First-principles data

Calculations on rhombohedral Sn3Co8Cu4Si (R-3m, No. 166) with PBEsol (remark: doubtful: the average over energy may be far from the value at the Fermi level itself, and can even change the other way) yield a density of states N(E) averaged over approximately EF ± 0.4 eV of 1.080 states/eV per atom.

Calculations on Pt3Ni2CuAl6 (Cmmm) (-2.25% biaxial strain in the (001) plane) with AM05 yield a density of states N(E) averaged over approximately EF ± 0.4 eV of 0.367 states/eV per atom.

With r2SCAN, we obtain for Ca4As2HBr (R-3m) (R-3m order with 20% unlike pairs) a density of states N(E) averaged over approximately EF ± 0.4 eV of 0.604 states/eV per atom.

Calculations on trigonal Sn3Hf2Te10 (P-3m1, No. 164) (biaxially strained by -2% in the (0001) plane) with HSE06+D3(BJ) yield a density of states N(E) averaged over approximately EF ± 0.4 eV of 0.204 states/eV per atom.